First-principles data

Compound & Space group & experiment & Functional & Remark & Result \\
\hline
F$_{8}$MnSb & P2$_{1}$ & - & r2SCAN+U+rVV10 & the magnetic order is undecided & largest site-resolved magnetic moment 3.29 μB; μ_0M_s 0.38 T; energy of the lowest non-ferromagnetic order relative to the ferromagnetic state 0.0 meV per magnetic atom \\
SrLaFeO4 & P4/mmm & SrLaFeO4 (K2NiF4 type, I4/mmm): ordered moment 4.96 μB (single crystal, for Fe) & r2SCAN+U & - & largest site-resolved magnetic moment 3.84 μB; μ_0M_s 0.00 T; energy of the lowest non-ferromagnetic order relative to the ferromagnetic state -302 meV per magnetic atom \\
Fe$_{2}$O & Pn-3m & - & DFT (PBE) & - & largest site-resolved magnetic moment 2.66 μB; μ_0M_s 1.79 T; abs((N_↑ − N_↓)/(N_↑ + N_↓)) at E$_{F}$ 74 %; energy of the lowest non-ferromagnetic order relative to the ferromagnetic state 133.1 meV per magnetic atom \\
Br$_{4}$Fe$_{2}$O & C2/m & - & r2SCAN+U+rVV10 & - & largest site-resolved magnetic moment 3.47 μB; μ_0M_s 0.00 T; energy of the lowest non-ferromagnetic order relative to the ferromagnetic state -225.1 meV per magnetic atom \\
As$_{4}$Fe$_{3}$Na$_{2}$ & Ibam & - & r2SCAN meta-GGA & the magnetic order is undecided & largest site-resolved magnetic moment 2.89 μB; μ_0M_s 0.23 T; abs((N_↑ − N_↓)/(N_↑ + N_↓)) at E$_{F}$ 41 %; energy of the lowest non-ferromagnetic order relative to the ferromagnetic state -133 meV per magnetic atom \\
FMnO$_{3}$Sr$_{2}$ & P4/nmm & - & r2SCAN+rVV10 & - & largest site-resolved magnetic moment 3.04 μB; μ_0M_s 0.00 T; energy of the lowest non-ferromagnetic order relative to the ferromagnetic state -25.1 meV per magnetic atom \\
ScCrF5 & P-1 & - & r2SCANh & - & largest site-resolved magnetic moment 3.04 μB; μ_0M_s 0.00 T; energy of the lowest non-ferromagnetic order relative to the ferromagnetic state 0.0 meV per magnetic atom \\
Cl$_{5}$NRb$_{2}$W$_{2}$ & P4/mmm & - & r2SCAN+U+rVV10 & - & largest site-resolved magnetic moment 0.85 μB; μ_0M_s 0.00 T \\
Li4Mo5O10 & C2 & - & r2SCAN+U & - & largest site-resolved magnetic moment 1.69 μB; μ_0M_s 0.11 T; energy of the lowest non-ferromagnetic order relative to the ferromagnetic state -154 meV per magnetic atom \\
B$_{4}$GdV & P6/mmm & - & r2SCAN meta-GGA & - & largest site-resolved magnetic moment 7.01 μB; abs((N_↑ − N_↓)/(N_↑ + N_↓)) at E$_{F}$ 24 % \\
Co$_{5}$O$_{8}$P & I-4m2 & - & r2SCAN meta-GGA & - & largest site-resolved magnetic moment 2.59 μB \\
BaMn$_{2}$Te$_{3}$ & Cmcm & - & r2SCAN meta-GGA & - & largest site-resolved magnetic moment 4.51 μB; μ_0M_s 0.00 T; energy of the lowest non-ferromagnetic order relative to the ferromagnetic state -111 meV per magnetic atom \\